Calculated properties

trititanium aluminide (Ti3Al) in P63/mmc; linear response in r2SCAN; electron-phonon coupling constant λ (r2SCAN): 0.22